Simulation summary

When C on O's site next to N on O's site in alpha-Al2O3 (R-3c) (charge -1) is calculated with r²SCAN (remark: such values missed their lab check, which had only other elements), the initial-state chemical shift of the aluminum 2p binding energy for one atom 1.6 Å from the centre of the defect, referenced to the perfect lattice is -1.61 eV, the initial-state chemical shift of the aluminum 2p binding energy for one atom 2.2 Å from the centre of the defect, referenced to the perfect lattice is -0.91 eV, the initial-state Al 2p BE shift vs. pristine bulk (one atom at 2.3 Å from the defect center, lower-valued of 2 distinct environments there) is -1.31 eV, the initial-state ΔEB(Al 2p) w.r.t. perfect crystal (one atom at r = 2.3 Å from defect center, higher-valued of 2 site types at this r) is -0.81 eV, the initial-state chemical shift of the aluminum 2p binding energy for one atom 2.4 Å from the centre of the defect, referenced to the perfect lattice is -1.14 eV and the initial-state chemical shift of the aluminum 2p binding energy for one atom 2.6 Å from the centre of the defect, referenced to the perfect lattice is -0.96 eV.

When the Si_Al-N_i associate in wurtzite AlN (P63mc) (charge state 0) is calculated with r²SCAN (remark: such values missed their lab check, which had only other elements), the initial-state chemical shift of the aluminum 2p binding energy for one atom 2.4 Å from the centre of the defect, referenced to the perfect lattice is 0.23 eV, the initial-state chemical shift of the aluminum 2p binding energy for one atom 2.7 Å from the centre of the defect, referenced to the perfect lattice is -0.12 eV, the initial-state chemical shift of the aluminum 2p binding energy for one atom 2.8 Å from the centre of the defect, referenced to the perfect lattice is -0.14 eV, the initial-state EB(defective) − EB(pristine) for Al 2p, averaged over 2 atoms 3.1 Å from the defect center is 0.35 eV, the initial-state Al 2p BE shift vs. pristine bulk (one atom at 3.2 Å from the defect center, lower-valued of 2 distinct environments there) is -0.23 eV and the initial-state Al 2p core-level binding energy shift relative to the pristine crystal, averaged over 2 atoms at 3.2 Å from the defect center (higher value of 2 inequivalent site types at that distance) is -0.07 eV.